NaSnP in P6_3mc, no. 186 was studied in optB86b-vdW, where its energy of formation equals -0.34 eV/atom.